Within DFT-r2SCAN, GaAl12 (space group P-1) is found to have a mass density of 3.14 g/cm3, an energy above the convex hull of competing phases of 15 meV atom⁻¹, an E_coh per atom of 3.52 eV per atom and a density of states at the Fermi energy of 0.36 per eV per atom.
MgSi4C4O (space group P3m1) was studied in r²SCAN+rVV10, where its mass density equals 3.28 g/cm3, its energy above the convex hull of competing phases equals 27 meV atom⁻¹ and its E_coh per atom equals 6.31 eV per atom.
Within DFT-r2SCAN, K3Hf6N8 (space group P-31m) is found to have a mass density of 8.58 g/cm3, an energy above the convex hull of competing phases of 120 meV atom⁻¹, an E_coh per atom of 6.12 eV per atom and a density of states at the Fermi energy of 0.21 per eV per atom.
AgCoO2 (space group P63/mmc) was studied in r²SCAN+U+rVV10, where its mass density equals 7.65 g/cm3 and its energy above the convex hull of competing phases equals -93 meV atom⁻¹.
Within DFT-r2SCAN, Ir31Cu (space group Pm-3m) (no spin) is found to have a mass density of 22.10 g/cm3, an E_coh per atom of 7.01 eV per atom and a density of states at the Fermi energy of 0.749 per eV per atom.
Within r²SCAN+U, Mg3CdV4F16 (space group Cmmm) is found to have a mass density of 3.93 g/cm3 and an energy above the convex hull of competing phases of 16 meV atom⁻¹.
Within DFT-r2SCAN, KSm3Cu8Si6As2 (space group P4/mmm) is found to have a mass density of 6.37 g/cm3 and a density of states at the Fermi energy of 0.332 per eV per atom.
Within DFT-r2SCAN, WCoRu2 (space group Cmcm) is found to have a mass density of 13.99 g/cm3, an energy above the convex hull of competing phases of 31 meV atom⁻¹, an E_coh per atom of 6.33 eV per atom and a density of states at the Fermi energy of 0.65 per eV per atom.
Within r²SCAN+U, PbCo7F16 (space group C2) is found to have a mass density of 5.18 g/cm3 and an energy above the convex hull of competing phases of 50 meV atom⁻¹.
Ba4Ag2SiSe (space group P4/mmm) was studied in DFT-r2SCAN, where its mass density equals 5.54 g/cm3, its energy above the convex hull of competing phases equals 129 meV atom⁻¹, its E_coh per atom equals 3.38 eV per atom and its density of states at the Fermi energy equals 0.05 per eV per atom.
Within DFT-r2SCAN, AcIr2Si2 (space group P21/c) is found to have a mass density of 11.07 g/cm3, an energy above the convex hull of competing phases of -126 meV atom⁻¹, an E_coh per atom of 6.50 eV per atom and a density of states at the Fermi energy of 0.29 per eV per atom.
Within DFT-r2SCAN, CaScMg7Sn (space group P4/mmm) is found to have a mass density of 2.55 g/cm3, an energy above the convex hull of competing phases of 100 meV atom⁻¹, an E_coh per atom of 2.26 eV per atom and a density of states at the Fermi energy of 0.49 per eV per atom.